First-principles data

Task: estimate the PBEsol+SOC result for a two-dimensional (2D) nanosheet of WSeS.
Answer: mean electron mass 0.38 electron masses

Q: What does WC give for ZrHfO₄ in P4̄m2, #115?
A: The mean electron mass is 0.85 electron masses.

Q: What does r²SCAN give for La2NiAlO6 in C2/m?
A: The mean electron mass is 1.65 electron masses.

Q: What does WC give for Sc₂InAlN₄ in P3m1, #156?
A: The mean electron mass is 0.25 electron masses.

Task: estimate the LAK result for GaAl₂N₃ in C222, #21.
Answer: mean electron mass 0.31 electron masses

Q: What does GGA-PBE give for Mg₂SnSiO₆ in R3, #146?
A: The mean electron mass is 0.37 electron masses.

Task: estimate the GGA-PBEsol result for alpha-LiH₂N in I4̄, #82 (at p = 2 GPa).
Answer: mean electron mass 0.56 electron masses

Task: estimate the r2SCAN+D3(BJ) result for InGa₂Al₂As₅ in I4̄m2, #119 ((001) biaxial strain, ε∥ = +3%, ε⊥ = 0).
Answer: mean electron mass 0.06 electron masses

Q: What does mBJ give for BiPb₂TaO₆ in Fm3̄m, #225?
A: The mean electron mass is 0.43 electron masses.

Task: estimate the GLLB-SC result for MgHgZnTe₃ in C222₁, #20.
Answer: mean electron mass 0.12 electron masses

Task: estimate the GGA-PBEsol result for TaNbO₅ in P2/m, #10 (+2.25% [010]/[100] shear strain).
Answer: mean electron mass 0.44 electron masses

Q: What does GGA-PBE give for Sn₃N₄ in I4̄3d, #220 (remark: doubtful: the gap is so narrow that the bands may be inverted)?
A: The mean electron mass is 0.13 electron masses.

Q: What does RPBE give for GeSi3 in Cm (+1% uniaxial strain along [001])?
A: The mean electron mass is 0.26 electron masses.

Task: estimate the GGA-PBEsol result for K2P4S7 in C2/c.
Answer: mean electron mass 0.82 electron masses

Task: estimate the LAK result for Li₅TaO₅ in C2/m, #12 (remark: doubtful).
Answer: mean electron mass 1.01 electron masses

Task: estimate the r²SCAN result for YAlN₂ in C2/m, #12.
Answer: mean electron mass 0.44 electron masses

Q: What does GGA-PBE give for Li₂NbBiO₆ in R3̄, #148 (+2.25% equibiaxial strain in (0001))?
A: The mean electron mass is 0.73 electron masses.

Task: estimate the GGA-PBE result for SnGeSi₂O₈ in P3m1, #156.
Answer: mean electron mass 0.55 electron masses

Task: estimate the GGA-PBEsol result for Ga₂AlN₃ in Immm, #71.
Answer: mean electron mass 0.29 electron masses

Task: estimate the GGA-PBEsol result for a sheet of SnO.
Answer: mean electron mass 0.92 electron masses

Q: What does AM05 give for spinel CdIn2O4 in Fd-3m (+2.4% biaxial strain in the (001) plane)?
A: The mean electron mass is 0.14 electron masses.

Q: What does GGA-PBEsol give for Pd₃Nb₂Se₈ in Pbam, #55?
A: The mean electron mass is 0.49 electron masses.

Task: estimate the GGA-PBEsol result for rhombohedral KNbO₃ in R3m, #160 (+2% equibiaxial strain in (0001)).
Answer: mean electron mass 0.71 electron masses

Q: What does PW91 give for wurtzite GaP (uniaxially strained by +1% along [11̄00])?
A: The mean electron mass is 0.18 electron masses.
In the lab, GaP (F-43m) shows an electron mass of 0.25 m_e (n-type, cyclotron mass, B along [100], pulsed-field cyclotron resonance).